DFT results

compound, system, theory, remark, ΔBE(Ru 3d5/2) vs. the substrate peak [eV]
bare RuAl (110) substrate, "surface Ru atom (bonded to 6 Al and 4 Ru, and to Cl of the adsorbate; 0.1 Å above the adsorbate-free surface's top heavy atom; one of 2 alike) beside intact adsorbed SiHCl3, coverage 1.00 per nm²", RPBE ΔSCF on r2SCAN+rVV10 geometries, "its lab check passed, but had no case like this; at best metastable, as a reacted form is lower", 0.00